Simulation summary

We ran r2SCAN+rVV10 on the tetragonal MgF2(110)/cubic antiperovskite Ca3PN(110) interface and found that its work of separation is 0.77 J/m², its shortest distance across is 2.32 Å and its interface dipole is 1.67 eV.
We ran r2SCAN+rVV10 on the tetragonal ZnGeP2(100)/orthorhombic MoO3(100) interface and found that its work of separation is 0.66 J/m², its shortest distance across is 1.86 Å and its interface dipole is -2.03 eV.
When Pnma Cr3C2(001) on Pbcn CaNb2O6(100) is calculated with r2SCAN+rVV10 (remark: this method failed a lab check: work of separation), the work of separation is 1.87 J/m².
When the hexagonal PtSn(10-10)/cubic LaZn(100) interface is calculated with r2SCAN+rVV10, the work of separation is 2.44 J/m², the shortest distance across is 2.98 Å and the contact potential is 1.66 eV.
When Zr2Ni on 6H-SiC(000-1) is calculated with r2SCAN with HSE06 band edges (remark: this method failed its lab check), the electron barrier is 1.87 eV and the hole barrier is 1.04 eV.
When a film of YNi on GaN(10-10) is calculated with r2SCAN with HSE06 band edges (remark: this method failed its lab check), the electron barrier is 1.12 eV and the hole barrier is 2.03 eV.
When amorphous Lu0.9Si0.1O1.55/Ge is calculated with r2SCAN with hybrid band edges (remark: a learned potential made the glass; this method failed its lab check), the electron barrier is 2.788 eV and the hole barrier is 2.473 eV.
We ran r2SCAN+rVV10 on the monoclinic V2O5(001)/orthorhombic MoO3(100) interface and found that its work of separation is 0.16 J/m², its shortest distance across is 2.57 Å and its interface dipole is -0.04 eV.
When a crystalline W3AlN4/amorphous ZrO2 gate stack is calculated with DFT-r2SCAN (remark: a learned potential made the glass; this method failed its lab check), the effective work function is 4.309 eV.
When the cubic SrTl(110)/rhombohedral Ga7Te10(01-12) interface is calculated with r2SCAN+rVV10 with HSE06 band edges (remark: this method failed a lab check: a barrier's change between two metals on one substrate), the electron barrier is 0.65 eV and the hole barrier is 0.84 eV.
We ran r2SCAN+rVV10 on R-3m RbErO2(0001) on I4/mmm Ca4As2O(001) and found that its work of separation is 0.16 J/m², its shortest distance across is 3.71 Å and its interface dipole is -0.50 eV.
When a film of Hf2Ga3 on ZnO(10-10) is calculated with r2SCAN with HSE06 band edges (remark: this method failed its lab check), the electron barrier is -0.45 eV and the hole barrier is 2.95 eV.
We ran DFT-r2SCAN on P in place of Si at the interface of Sc3Si5(11-20) on Si(001) (1.12×10¹⁴ per cm²) (remark: an idealized interface; this method failed its lab check) and found that its energy relative to the main interface site (in place of Si, in the interior of Sc3Si5) is 0.48 eV.
We ran DFT-r2SCAN on a film of Zr2Si on GaN(10-10) and found that its interface energy is 0.25 J/m².
When the trigonal CaZn2As2(0001)/tetragonal CuBSe2(110) interface is calculated with r2SCAN+rVV10, the work of separation is 0.41 J/m², the shortest distance across is 2.42 Å and the interface dipole is 0.15 eV.
When the tetragonal AlInAs2(112) [zincblende (110)]/rhombohedral MoS2(0001) interface is calculated with r2SCAN+rVV10, the work of separation is 0.25 J/m², the shortest distance across is 3.18 Å and the interface dipole is -0.11 eV.
When the hexagonal Zr(10-11)/SiC(110) (F-43m) interface is calculated with r2SCAN+rVV10, the shortest distance across is 2.17 Å and the interface dipole is -1.34 eV.
We ran r2SCAN+rVV10 on the monoclinic Y2MoO6(010)/monoclinic TaON(100) interface and found that its work of separation is 2.49 J/m², its shortest distance across is 1.90 Å and its interface dipole is -0.64 eV.
When P6/mmm ThNi2(10-10) on Pm-3m Ca3SnO(110) is calculated with r2SCAN+rVV10, the shortest distance across is 2.05 Å and the interface dipole is 2.73 eV.
We ran r2SCAN+rVV10 on Pnma PtGe(011) on P63/m Nb3Se4(11-20) and found that its work of separation is 0.86 J/m², its shortest distance across is 2.48 Å and its contact potential is 0.15 eV.
We ran r2SCAN+rVV10 on the cubic LaMg2(100)/pyrite-type RuSe2(100) interface (remark: this method failed a lab check: work of separation) and found that its work of separation is 2.92 J/m².
When the cubic TbHg(100)/cubic Ge(100) interface is calculated with r2SCAN+rVV10 (remark: this method failed a lab check: work of separation), the work of separation is 2.81 J/m².
We ran r2SCAN+rVV10 on the cubic Nb3Al2C(100)/fcc Ni(100) interface and found that its work of separation is 4.63 J/m², its shortest distance across is 1.92 Å and its contact potential is -0.94 eV.
We ran HSE06 + spin-orbit coupling on the junction between Cd0.4375Mg0.5625Se0.625Te0.375 and Hg0.375Cd0.625S0.625Te0.375, pseudomorphic on GaSb(001) and found that its electron barrier from the first layer into the second is -1.026 eV, its hole barrier from the first layer into the second is -0.240 eV, its calculated first layer's gap is 2.022 eV and its calculated second layer's gap is 0.756 eV.
When trigonal Te(10-10) on brownmillerite Ba2In2O5(100) is calculated with r2SCAN+rVV10 with HSE06 band edges, the valence offset (film less substrate) is 2.00 eV and the conduction offset (film less substrate) is 0.23 eV.
When a film of VZn3 on Si(100) is calculated with DFT-r2SCAN, the interface energy is 1.05 J/m².
We ran r2SCAN+rVV10 on the hexagonal Pd2Ge(10-11)/tetragonal HgCdTe2(001) [zincblende (100)] interface (remark: this method failed a lab check: work of separation) and found that its work of separation is 1.21 J/m².
We ran r2SCAN+rVV10 on the orthorhombic NiGe(101)/cubic LaAlO3(110) interface (remark: this method failed a lab check: work of separation) and found that its work of separation is 1.32 J/m².
When crystalline WC on amorphous HfO2 is calculated with r2SCAN with HSE06 band edges (remark: a learned potential made the glass; doubtful), the hole barrier is 3.761 eV.
We ran r2SCAN with hybrid band edges on amorphous HfxZr1−xO2 (x = 0.9)/GaN (remark: a learned potential made the glass; this method failed a lab check: barrier for electrons) and found that its electron barrier is 1.902 eV.
We ran dielectric-dependent PBE0 on amorphous Al0.9Tm0.1O1.5/GaN (remark: a learned potential made the glass; 4f levels left out) and found that its calculated insulator gap is 6.974 eV.
When Hg0.625Zn0.375Se0.0625Te0.9375/CdS0.375Te0.625 on CdS0.375Te0.625(110) is calculated with HSE06 + spin-orbit coupling, the electron barrier from the first layer into the second is 0.251 eV, the hole barrier from the first layer into the second is 0.593 eV, the calculated first layer's gap is 0.362 eV and the calculated second layer's gap is 1.206 eV.